Calculated properties

* bare tungsten(110), reaction [C7H17NO2Si]H* + Hf(NMe2)4 → [C7H17NO2Si]Hf(NMe2)3* + HNMe2 (Hf(NMe2)4 = tetrakis(dimethylamido)hafnium) at a full inhibitor layer of (3-aminopropyl)triethoxysilane (bound by APTES → SiC7H18NO2* + C2H5O*; 1.3 per nm²), 1.48 nm² surface unit cell: r2SCAN+rVV10 (remark: the reference layer relaxed to a lower form) TS H···N distance, shorter reacting contact 1.30 Å, larger reactive H-N separation at the transition state 1.32 Å, TS Hf···N distance, shorter reacting contact 2.26 Å, larger reactive Hf-N separation at the transition state 2.34 Å
* disordered RuO2 layer on Ru(0001), with 3.8 OH per nm² (a model of ruthenium's native oxide), reaction O-H* + Hf(NMe2)4 → O-Hf(NMe2)3* + HNMe2 (Hf(NMe2)4 = tetrakis(dimethylamido)hafnium) at a full inhibitor layer of pyridine (bound by pyridine → pyridine*; 1.9 per nm²), 1.57 nm² cell: r2SCAN+rVV10 (remark: one patch of a glass that a learned potential made; the reference layer relaxed to a lower form) reacting H-N distance at the transition state 1.51 Å, reacting Hf-O distance at the transition state 3.36 Å, reacting O-H distance at the transition state 1.09 Å, reacting Hf-N distance at the transition state 2.25 Å
* methyl-functionalized amorphous SiO₂ (model of SiOCH) with 2.8 Si-CH₃/nm² and 1.4 OH/nm², reaction O-H* + Si(NCO)4 → O-Si(NCO)3* + HNCO at a full inhibitor layer of (dimethylamino)trimethylsilane (bound by SiMe3(NMe2) + H* → SiC3H9* + C2H7N; 0.7 per nm²), 1.45 nm² surface unit cell: r2SCAN+rVV10 (remark: one patch of a glass that a learned potential made; the slab may have a lower form) reacting H-N distance at the transition state 1.40 Å, reacting Si-O distance at the transition state 1.76 Å, reacting O-H distance at the transition state 1.10 Å, reacting Si-N distance at the transition state 2.13 Å
* OH-terminated amorphous HfO₂ (6.7 OH nm⁻²), reaction O-H* + Hf(NMe2)4 → O-Hf(NMe2)3* + HNMe2 (Hf(NMe2)4 = tetrakis(dimethylamido)hafnium) at a full inhibitor layer of butanoic acid (bound by nPrCOOH + OH* → C4H7O2* + H2O; 5.0 per nm²), less one molecule per cell,, 1.19 nm² surface unit cell: r2SCAN+rVV10 (remark: a surface atom is drawn up, over an unknown barrier; an unconfirmed saddle; one patch of a glass that a learned potential made) reacting H-N distance at the transition state 1.40 Å, reacting Hf-O distance at the transition state 2.19 Å, reacting O-H distance at the transition state 1.14 Å, reacting Hf-N distance at the transition state 2.29 Å
* amorphous Si₃N₄ with surface densities of 4.3 NH₂ and 4.3 NH per nm², reaction [C2H4S2]H* + Hf(NMe2)4 → [C2H4S2]Hf(NMe2)3* + HNMe2 (Hf(NMe2)4 = tetrakis(dimethylamido)hafnium) at a full inhibitor layer of 1,2-ethanedithiol (bound by ethanedithiol + NH2* → C2H5S2* + NH3; 3.4 per nm²), 1.16 nm² surface unit cell: r2SCAN+rVV10 (remark: one patch of a glass that a learned potential made; the reference layer relaxed to a lower form; the slab has a lower form) reacting H-N distance at the transition state 1.61 Å, reacting Hf-S distance at the transition state 3.21 Å, reacting S-H distance at the transition state 1.47 Å, reacting Hf-N distance at the transition state 2.11 Å
* dimerized Si(100)-(2×1) slab bearing one NH₂ per dimer along one side of the row and one H per dimer along the other, reaction N-H* + Hf(NMe2)4 → N-Hf(NMe2)3* + HNMe2 (Hf(NMe2)4 = tetrakis(dimethylamido)hafnium) at a full inhibitor layer of butanethiol (bound by BuSH + NH2* → C4H9S* + NH3; 3.4 per nm²), less one molecule per cell,, 1.18 nm² surface unit cell: r2SCAN+rVV10 (remark: an unconfirmed saddle) TS H···N distance, shorter reacting contact 1.26 Å, larger reactive H-N separation at the transition state 1.33 Å, TS Hf···N distance, shorter reacting contact 2.24 Å, larger reactive Hf-N separation at the transition state 2.60 Å